With r2SCAN meta-GGA, we obtain for the (10-11) surface of In2Se (space group P-3m1) (8.9 Å film) a surface energy σ of 0.3 J/m2. Calculations on the point defect In_Cd in rhombohedral ordered Cd0.25Hg0.75S0.25Te0.75 (space group R3m, #160) (1-in-4 replacement) with PET-OMat-S (machine-learned potential) yield a substitution energy of 0.1 eV. With DFT (PBEsol), we obtain for monoclinic Al3Ga2Zn2 (100) (space group C2/m, #12) (11.4 Å thick) a N(E) within ~0.2 eV of EF of 0.386 states/eV per atom. Calculations on monoclinic VTa2TiSi8 (space group C2, #5) with r2SCAN meta-GGA yield an a-axis length of 3.503 Å, a b of 13.69 Å and a lattice constant c of 7.105 Å. Calculations on tetragonal ordered Mg0.25Cd0.5Hg0.25Te (space group I-4, #82) with HSE06 hybrid DFT yield a conduction-band effective mass of 0.11 m0. Calculations on As substituting for Mo in ZrMo2O8 (space group P-3m1) (25% As) with TASK yield a M_tot per cell of 1.003 μ_B and a maximum local spin moment of 0.550 μ_B. Calculations on Pb substituting for Sn in Nb6IrSn (space group Pm-3) (1 in 4) with HSE06 hybrid DFT yield a N(E) within ~0.4 eV of EF of 0.763 states/eV per atom. With r2SCAN meta-GGA, we obtain for monoclinic VHfO4 (010) (space group P2/c, #13) (5.1 Å thick) a surface energy σ of 0.8 J/m2.